Compound	Space group	Case	Method	Remark	⁷⁵As nuclear quadrupole coupling constant [MHz]	Asymmetry of the EFG tensor
zinc-blende GaAs	F-43m	Ga on As's site next to N on As's site, charge +1, spin 1/2, about C1 symmetry, nucleus: As with 4 Ga at 2.44 to 2.46 Å, 4.06 Å from the atom with the most spin	HSE06	rough, as it's sensitive to the k-mesh	6.59	0.41